1. Na3PdH7 (#166): r2SCAN net moment 0.00 μB/atom
2. TaB2 (P-6m2): r2SCAN net moment 0.06 μB/atom